Simulation summary

## monoclinic intermetallic In8Sn3 in C2/m, monoclinic
DFT-r2SCAN results
density of states at the Fermi level: 0.44 per eV per atom

## monoclinic radium europium silver sulfide RaEuAgS3 in C2/m, monoclinic
r²SCAN+rVV10 results
density of states at the Fermi level: 0.69 per eV per atom